Simulation summary

Task: estimate the r²SCAN with hybrid band edges result for the a-Sc₀.₆Al₀.₄O₀.₉₁N₀.₃₉/4H-SiC interface (remark: a learned potential made the glass).
Answer: valence band offset (barrier for holes) 1.025 eV

Task: estimate the r²SCAN with HSE06 band edges result for Zn3La on amorphous ZrO2 (remark: a learned potential made the glass; doubtful).
Answer: p-type barrier height 4.272 eV

Q: What does r²SCAN with HSE06 band edges give for a W₃Os/a-SiO₂ gate stack (remark: a learned potential made the glass; doubtful)?
A: The p-type barrier height is 4.98 eV.

Task: estimate the r²SCAN with hybrid band edges result for the a-P₀.₇Sc₀.₃O₂.₂/GaN interface (remark: a learned potential made the glass).
Answer: valence band offset (barrier for holes) 1.305 eV